Simulation summary

amorphous SiO₂ with Si-CH₃ at a density of 4.1 nm⁻², one impact of a neutral 25 eV Ar atom, impact along the surface normal, aimed at 0.1 Å from the centre of the broadest gap between the top-lying atoms, b = 1.83 Å relative to O 1.7 Å below the top and b = 1.53 Å relative to O 2.5 Å below the top, slab at 0 K, at the peak of the force on the projectile by RPBE on r2SCAN geometries (remark: not checked against measurements; one trajectory, not a mean; a learned potential made the glass) -> potential energy V (zero for the slab at rest with the projectile far away) 12.57 eV
bare Cu(110), one impact of a neutral 25 eV Ar atom, incident along the normal, on a line that passes 1.25 Å from Cu at the top and 1.01 Å from Cu 1.1 Å below the top, slab at 0 K, at the moment of the greatest force on the projectile by DFT (r2SCAN) (remark: not checked against measurements; one trajectory, not a mean) -> potential energy V (zero for the slab at rest with the projectile far away) 12.70 eV